According to HSE06-D3(BJ)//r2SCAN+rVV10, the ligand transfer F* + TiBr4 → Br* + TiFBr3, which hands Br to a top Ga atom (originally bonded to 3 F and 2 O) on fluorinated (010)-oriented beta-phase Ga2O3, fluorine areal density 11.6×10¹⁴ cm⁻² (A = 1.37 nm² per surface cell) (remark: not checked against measurements; the surface is metastable, as it has a lower form) has a relative energy of the most stable bound configuration found, referenced to the separated reactants of -2.52 eV and a reaction energy from the most strongly bound state found to the separated products of 1.65 eV.
At the PBEsol level, diffusion of P through the fcc Rh lattice (remark: the same calculation in r2SCAN missed its lab check) shows an energy barrier for migration of the pair formed by P on a Rh site and a Rh vacancy of 0.79 eV and a migration barrier of the P interstitial or interstitialcy of 2.21 eV.
According to rev-vdW-DF2, Si3H8 on Co/Si-terminated CoSi(100) in the presence of preadsorbed CH2CHCH2 (3.4 × 10¹⁴ cm⁻²) (lateral cell area: 1.17 nm²) (remark: this method missed its lab check on clean surfaces; the layer rearranges into a higher form than its reference, and a lower one may exist; it may split as it lands; an adsorbate has partly split; an adsorbed state may be short-lived) has a ΔE_ads relative to the clean surface (positive = weaker adsorption) of 1.82 eV.
According to ωB97X-D3(BJ), the protolytic elimination of HBr from BBr3 + (CH3)3CNH2 to form BBr2NHC(CH3)3 in the gas phase has a d(B–N) of the new bond in the first product of 1.38 Å, a BO_Mayer(B–N) of the new bond in product 1 of 1.54, a partial atomic charge (Hirshfeld) on B in product 1 of 0.12 e, a r_H–Br (new bond in product 2) of 1.42 Å and a Mayer bond order of the new H-Br bond in the second product of 0.99.
At the r2SCAN on r2SCAN+rVV10 geometries level, an unsupported 8-cation-layer (011) slab cleaved from ferroelectric o-ZrO2 (Pca21) (polar axis ∥ c, surface O-to-F exchange (2 F per O) at a coverage of 3 exchanged O per 38 Å² on each face) (remark: not checked against measurements; includes the effect of the field from its faces' net charge) shows a slab excess energy over the bulk crystal and isolated HF and H2O at 0 K, divided by the combined area of both faces of -0.970 J m⁻² and a ΔE vs. bulk m-phase (P21/c) and free HF and H2O at 0 K of -236.5 meV per cation.
According to PW6B95-D3(BJ)//ωB97X-D3(BJ), the protolytic elimination of C2H6 from Al(C2H5)3 + HBr to form Al(C2H5)2Br in the gas phase (remark: the same calculation in ωB97M-V missed its lab check on activation energies) has an enthalpy barrier at 298 K with respect to the free reactants on the singlet potential energy surface of -14.4 kJ mol⁻¹.
At the HSE06 level, a Sn atom occupying an Al lattice site (Sn_Al) in rhombohedral lanthanum aluminium oxide (most stable configuration of each charge state) (remark: rough, as the host's stress is far from linear; not checked against measurements) shows a minimum principal component of the elastic dipole tensor, charge state -1, Fermi level at the valence band maximum (positive for expansion) of 14.1 eV, an elastic dipole tensor, middle principal component, q = -1, EF at VBM, positive if the defect expands the lattice of 26.7 eV and a P_max(q = -1, EF = E_VBM), largest eigenvalue of the elastic dipole tensor (positive = expansion) of 48.7 eV.
At the HSE06 on r2SCAN geometries level, an O atom (bonded to 2 Ga and 1 Zn; 3.04 Å from the defect) at interstitial H (charge -1; as H on metal; nearest metals Ga at 1.6 Å, In at 2.1 Å, Zn at 2.9 Å, Zn at 3.4 Å and Zn at 3.4 Å) in amorphous In-Ga-Zn oxide (In:Ga:Zn = 1:2:1) (remark: such values missed their lab check; a learned potential made the glass; usually not the lowest form at this charge; includes a lasting rearrangement of the glass) shows a ¹⁷O NMR quadrupolar coupling parameter C_Q of 5.96 MHz.
At the ωB97M-V/SMD//B3LYP-D4 level, the aqueous oxidation of the Si-H bond of Si(SiH3)2(OH)-H (a cluster model of silicon) by H2O2 with NH3 (3 more explicit waters, c(etchant) = 1 mol/L, etchant preassembled, oxidation in multiple steps) (remark: this method missed its lab check) shows a reactant complex (RC) electronic energy relative to infinitely separated reactants of -43.1 kJ mol⁻¹, an E_elec rel. to isolated reactants (TS1, Si-O formation/H transfer) of -14.6 kJ mol⁻¹, an electronic energy of INT (adduct) relative to infinitely separated reactants of -36.9 kJ mol⁻¹, a TS2 electronic energy relative to separated reactants (H-O forms, Si-H breaks, O-O breaks) of 38.8 kJ mol⁻¹ and an electronic energy of the post-reactive complex measured from the reactants at infinite separation of -477.2 kJ mol⁻¹.
At the r2SCAN+rVV10 level, perovskite SrZrO3 with 1 Ca substituting for Zr and 1 O vacancy per 8 formula units (stress-free P1 structure, lowest-energy arrangement identified) (remark: not checked against measurements) shows an average length of the bonds to strontium of 2.653 Å, a shortest nearest-neighbour bond length at Sr sites of 2.428 Å, an effective number of nearest neighbors around Sr of 7.2, a maximum displacement d_max of Sr from its ideal site of 0.33 Å, an average length of the bonds to zirconium of 2.090 Å and a shortest nearest-neighbour bond length at Zr sites of 1.891 Å.
At the PBEsol ΔSCF on r2SCAN+rVV10 geometries level, a Mo atom (in ClMoO2; bonded to 2 O and Cl, and to 3 Au of the surface) of the adsorbed product of the step MoO2Cl2 → MoO2Cl* + Cl* on clean (111) surface of gold (at a coverage of 0.86/nm²) (remark: not checked against measurements; the real surface's full reconstruction is left out; the product may have lower forms; less sure for a transition metal in a compound) shows a Mo 3d5/2 CLS (reference: Mo bonded to 2 O and 2 Cl in MoO2Cl2 gas, adsorbate-free surface WF added) of -4.13 eV.
According to PBEsol on HSE06 geometries, a Ge–F defect pair (Ge_Al–F_O) in alpha-aluminum(III) oxide (charge +1, spin 1/2, about C1 symmetry, nucleus: Al with 6 O at 1.86 to 1.97 Å, 3.55 Å from the atom with the most spin) (remark: this charge is never the stable one; the isotropic part lacks core polarization) has a ²⁷Al isotropic hyperfine coupling constant of 9.51 MHz and a ²⁷Al anisotropic hyperfine constant b (A∥ = a + 2b) of 0.92 MHz.
According to HSE06 (partly with r2SCAN force constants) + T-matrix and Boltzmann transport, Hf on Mg's site in MgO [Fm-3m] (charge +1, 1 unpaired electron, no free-carrier scattering, 1e20 defects/cm³, 300 K, relaxation-time approximation) (remark: the same calculation in r2SCAN missed its lab check on dopants that give free carriers; the defect's scattering is probably a little low; leaves out scattering by the defect's spin or reorientation) has a ν at 50% cumulative κL of 6.8 THz and a phonon MFP at 50% thermal conductivity accumulation of 17 nm.
At the rev-vdW-DF2 level, an ordered monolayer of the carboxylic acid C12H24O2 (R-COOH → RCOO* + ½ H2, R = undecyl) on clean RuAl(110) surface (Γ = 5.32 molecules nm⁻², 2/cell) (remark: r2SCAN+rVV10's magnetism here may be an artefact) shows a count of tail torsion angles in the gauche state of 0 per cell, an average number of bonds formed with the substrate of 2 per molecule, a mean molecule–substrate oxygen–aluminum bond distance of 1.90 Å and a mean molecule–substrate oxygen–ruthenium bond distance of 2.15 Å.
At the r2SCAN+rVV10 level, the reaction Si-N + HBr → Si-Br + H-N of one molecule with one Si-N bond in H-containing amorphous SiOCN (11 at.% H, simulated as Si40O40N18C10H14) (encounter complex before reaction, one 1.73 Å bond chosen as representative, attacked Si (3 O, 1 N), leaving N (3 Si, at 115° and 122° to the bond)) (remark: the glass is a bond-switching model) shows a d(Si–N) between the attacked and leaving atoms of 1.73 Å, an internuclear distance r between the attacked silicon and the bromine of the attacking molecule of 4.32 Å, a distance between the attacking molecule's bromine and the transferring hydrogen of 1.45 Å and a leaving N–transferred H separation of 4.34 Å.
According to DD-r2SCAN, a Hg atom occupying a Sn lattice site (Hg_Sn) in rutile tin(IV) oxide (most stable configuration of each charge state) (remark: the supercell may bias an open shell's anisotropy; not checked against measurements) has a minimum principal component of the elastic dipole tensor, charge state -1, Fermi level at the valence band maximum (positive for expansion) of 8.1 eV, an elastic dipole tensor, middle principal component, q = -1, EF at VBM, positive if the defect expands the lattice of 8.6 eV and a P_max(q = -1, EF = E_VBM), largest eigenvalue of the elastic dipole tensor (positive = expansion) of 17.4 eV.